Computed values

- zinc-blende indium phosphide, P–P complex (P<sub>In</sub>–P<sub>In</sub>), charge 0, atom: P with 3 In at 2.52 to 2.53 Å, 2.2 Å from the defect: HSE06 ΔSCF on r²SCAN geometries (remark: such values missed their lab check, which had only other elements; one k-point can split like atoms by about 0.3 eV) ΔE<sub>B</sub>(P 2p) relative to the perfect crystal -0.60 eV
- zinc-blende gallium phosphide (space group F-43m), Zn–O complex (Zn<sub>Ga</sub>–O<sub>P</sub>), charge 0, atom: P with 1 Zn at 2.29 Å and 3 Ga at 2.34 to 2.36 Å, 2.3 Å from the defect: r²SCAN ΔSCF (remark: such values missed their lab check, which had only other elements; one k-point can split like atoms by about 0.3 eV) ΔE<sub>B</sub>(P 2p) relative to the perfect crystal -0.24 eV, initial-state contribution to the P 2p core-level shift relative to the perfect crystal -0.28 eV, ΔE<sub>B</sub>(P 2p) due to final-state effects (vs. the pristine host) 0.04 eV